At the MACE-MPA-0 (machine-learned potential) level, CsRhS<sub>2</sub> (#160) shows a shear modulus (Hill average) of 33.68 GPa, a Young's modulus (Hill average) of 86.05 GPa, an elastic constant C11 of 122.9 GPa, an elastic constant C12 of 41.77 GPa, an elastic constant C13 of 35.83 GPa and an elastic constant C33 of 109.5 GPa.

At the DFT (r2SCAN) level, NbNi<sub>5</sub> (#216) (under 6 GPa) shows a volume of 11.3 Å³ per atom.

According to DFT (PBEsol), Mg<sub>2</sub>ScBiO<sub>6</sub> (#146) has a static permittivity of 14.4.

At the DFT (r2SCAN) level, Cs3MoO3Cl3 (R3) shows an energy of formation of -2.12 eV per atom.